[r2SCAN with a full core hole] InGaZnO4 quenched into the amorphous state at 270 K ps⁻¹, O atom (neighbours Ga at 1.86 Å (which has 4 O), Zn at 1.95 Å (4 O), In at 2.09 Å (4 O)), defect-free, quenched sample 2, 1 eV broadening, energy scale calibrated to ZnO's measured peak (remark: not checked against measurements; a learned potential made the glass): O K-edge XANES peak cross-section (only peak) = 1.40 Mb
[r2SCAN with a full core hole] non-crystalline In–Ga–Zn oxide with [In]:[Ga]:[Zn] = 4:2:3, O atom (neighbours Zn at 1.93 Å (which has 4 O), Zn at 2.06 Å (4 O), Zn at 2.07 Å (4 O), In at 2.18 Å (5 O); 2.58 Å from the defect) at an O vacancy (charge +2; the missing O was bonded to 2 In and 2 Zn; nearest metals In at 2.2 Å, Zn at 2.3 Å, Zn at 2.4 Å, In at 2.5 Å and In at 3.4 Å), 1 eV broadening, energy scale calibrated to ZnO's measured peak (remark: not checked against measurements; a learned potential made the glass): absolute height of the 1st of 2 peaks in the oxygen K-edge absorption spectrum = 1.01 Mb, X-ray absorption cross-section σ at the 2nd of 2 O K-edge peaks = 0.76 Mb
[LAK with a full core hole on r2SCAN geometries] amorphous In-Ga oxide (In:Ga = 1:1), O atom (neighbours Ga at 1.83 Å (which has 4 O), In at 2.05 Å (5 O), In at 2.19 Å (6 O); 2.9 Å from the defect) at an O vacancy (charge 0; the missing O was bonded to 3 In; nearest metals In at 1.7 Å, In at 1.9 Å, In at 2.6 Å, Ga at 3.4 Å and Ga at 3.5 Å), 1 eV broadening, energy scale calibrated to ZnO's measured peak (remark: not checked against measurements; a learned potential made the glass): absolute height of the 1st of 4 peaks in the oxygen K-edge absorption spectrum = 1.02 Mb, X-ray absorption cross-section σ at the 2nd of 4 O K-edge peaks = 0.68 Mb, O K-edge absorption cross section at the 3rd of 4 peaks = 0.69 Mb, oxygen K-edge X-ray absorption cross section at peak 4 of 4 = 0.43 Mb
[r2SCAN with a full core hole] amorphous In-Ga-Zn oxide (In:Ga:Zn = 1:2:1), O atom (neighbours Ga at 1.82 Å (which has 4 O), Zn at 1.93 Å (4 O), In at 2.18 Å (6 O), Zn at 2.37 Å (5 O)), defect-free, quenched sample 3, 1 eV broadening, energy scale calibrated to ZnO's measured peak (remark: not checked against measurements; a learned potential made the glass): absolute height of the 1st of 4 peaks in the oxygen K-edge absorption spectrum = 0.83 Mb, X-ray absorption cross-section σ at the 2nd of 4 O K-edge peaks = 0.85 Mb, O K-edge absorption cross section at the 3rd of 4 peaks = 1.01 Mb, oxygen K-edge X-ray absorption cross section at peak 4 of 4 = 0.36 Mb
[r2SCAN with a full core hole] non-crystalline In–Ga–Zn oxide with [In]:[Ga]:[Zn] = 3:1:2, O atom (neighbours Zn at 2.02 Å (which has 4 O), Ga at 2.10 Å (5 O), In at 2.22 Å (6 O), In at 2.24 Å (6 O)), defect-free, quenched sample 2, 1 eV broadening, energy scale calibrated to ZnO's measured peak (remark: not checked against measurements; a learned potential made the glass): absolute height of the 1st of 3 peaks in the oxygen K-edge absorption spectrum = 1.06 Mb, X-ray absorption cross-section σ at the 2nd of 3 O K-edge peaks = 0.86 Mb, O K-edge absorption cross section at the 3rd of 3 peaks = 0.69 Mb
[LAK with a full core hole on r2SCAN geometries] non-crystalline In–Ga–Zn oxide with [In]:[Ga]:[Zn] = 1:3:6, O atom (of a hydroxyl; neighbours Zn at 2.08 Å (which has 5 O), Zn at 2.15 Å (5 O), In at 2.32 Å (6 O); H at 0.966 Å; 0.97 Å from the defect) at interstitial H (charge +1; as a hydroxyl; nearest metals Zn at 2.5 Å, Zn at 2.5 Å, Zn at 2.5 Å, In at 2.6 Å and Zn at 3.1 Å), 1 eV broadening, energy scale calibrated to ZnO's measured peak (remark: not checked against measurements; a learned potential made the glass): absolute height of the 1st of 3 peaks in the oxygen K-edge absorption spectrum = 1.54 Mb, X-ray absorption cross-section σ at the 2nd of 3 O K-edge peaks = 0.64 Mb, O K-edge absorption cross section at the 3rd of 3 peaks = 0.71 Mb
[LAK with a full core hole on r2SCAN geometries] non-crystalline In–Ga–Zn oxide with [In]:[Ga]:[Zn] = 1:3:2, O atom (neighbours Ga at 1.84 Å (which has 4 O), In at 2.09 Å (5 O), In at 2.16 Å (6 O)), defect-free, quenched sample 3, 1 eV broadening, energy scale calibrated to ZnO's measured peak (remark: not checked against measurements; a learned potential made the glass): absolute height of the 1st of 6 peaks in the oxygen K-edge absorption spectrum = 0.79 Mb, X-ray absorption cross-section σ at the 2nd of 6 O K-edge peaks = 0.78 Mb, O K-edge absorption cross section at the 3rd of 6 peaks = 0.77 Mb, oxygen K-edge X-ray absorption cross section at peak 4 of 6 = 0.80 Mb, oxygen K-edge X-ray absorption cross section at peak 5 of 6 = 0.48 Mb, oxygen K-edge X-ray absorption cross section at peak 6 of 6 = 0.38 Mb
[r2SCAN with half a core hole] non-crystalline In–Ga–Zn oxide with [In]:[Ga]:[Zn] = 3:1:1, O atom (neighbours Ga at 1.87 Å (which has 4 O), Ga at 1.91 Å (4 O), In at 2.22 Å (6 O), In at 2.46 Å (6 O); 2.22 Å from the defect) at an O vacancy (charge +2; the missing O was bonded to 1 In and 2 Ga; nearest metals Ga at 2.0 Å, In at 2.1 Å, Ga at 2.3 Å, Zn at 2.7 Å and In at 3.4 Å), 1 eV broadening, energy scale calibrated to ZnO's measured peak (remark: not checked against measurements; a learned potential made the glass): absolute height of the 1st of 2 peaks in the oxygen K-edge absorption spectrum = 1.30 Mb, X-ray absorption cross-section σ at the 2nd of 2 O K-edge peaks = 1.23 Mb
[r2SCAN with a full core hole] non-crystalline In–Ga–Zn oxide with [In]:[Ga]:[Zn] = 5:1:6, O atom (neighbours In at 2.09 Å (which has 5 O), In at 2.18 Å (6 O), In at 2.21 Å (5 O), Zn at 2.25 Å (4 O)), defect-free, quenched sample 3, rearranged to a lower form, 1 eV broadening, energy scale calibrated to ZnO's measured peak (remark: not checked against measurements; a learned potential made the glass): absolute height of the 1st of 2 peaks in the oxygen K-edge absorption spectrum = 1.16 Mb, X-ray absorption cross-section σ at the 2nd of 2 O K-edge peaks = 0.66 Mb
[r2SCAN with half a core hole] non-crystalline In-Zn oxide of metal composition In:Zn = 1:1, O atom (of a hydroxyl; neighbours In at 2.09 Å (which has 5 O), Zn at 2.21 Å (5 O), In at 2.24 Å (6 O); H at 1.005 Å; 1.0 Å from the defect) at interstitial H (charge +1; as a hydroxyl; nearest metals In at 2.5 Å, In at 2.7 Å, In at 2.7 Å, Zn at 2.8 Å and Zn at 2.9 Å), 1 eV broadening, energy scale calibrated to ZnO's measured peak (remark: not checked against measurements; a learned potential made the glass; includes a lasting rearrangement of the glass): absolute height of the 1st of 2 peaks in the oxygen K-edge absorption spectrum = 0.80 Mb, X-ray absorption cross-section σ at the 2nd of 2 O K-edge peaks = 1.29 Mb
[r2SCAN with half a core hole] amorphous In-Ga oxide (In:Ga = 3:1), O atom (neighbours Ga at 1.85 Å (which has 4 O), In at 2.24 Å (6 O), In at 2.25 Å (5 O)), defect-free, quenched sample 3, 1 eV broadening, energy scale calibrated to ZnO's measured peak (remark: not checked against measurements; a learned potential made the glass): absolute height of the 1st of 3 peaks in the oxygen K-edge absorption spectrum = 0.99 Mb, X-ray absorption cross-section σ at the 2nd of 3 O K-edge peaks = 0.93 Mb, O K-edge absorption cross section at the 3rd of 3 peaks = 0.71 Mb
[LAK with a full core hole on r2SCAN geometries] non-crystalline In–Ga–Zn oxide with [In]:[Ga]:[Zn] = 1:1:4, O atom (neighbours Zn at 1.90 Å (which has 4 O), Zn at 1.95 Å (4 O), Zn at 2.03 Å (4 O), Zn at 2.07 Å (4 O)), defect-free, quenched sample 2, 1 eV broadening, energy scale calibrated to ZnO's measured peak (remark: not checked against measurements; a learned potential made the glass): absolute height of the 1st of 4 peaks in the oxygen K-edge absorption spectrum = 1.00 Mb, X-ray absorption cross-section σ at the 2nd of 4 O K-edge peaks = 0.81 Mb, O K-edge absorption cross section at the 3rd of 4 peaks = 0.49 Mb, oxygen K-edge X-ray absorption cross section at peak 4 of 4 = 0.58 Mb